According to r²SCAN, TaReFe2B2 in Pmn21 has a net moment of 0.00 μB per atom.

At the r2SCAN+D4 level, monoclinic C4O2N4S2 in C2/m, #12 shows a lattice energy of 100.5 kJ/mol and a lattice energy without the dispersion term of 48.4 kJ/mol.

According to HSE, rhombohedral BiCaBr2 in R-3m, #166 has a computed least direct gap of 1.10 eV.

According to r²SCAN, trigonal Os2WSi2 in P-3m1, #164 has a volume of 15.4 Å³ per atom.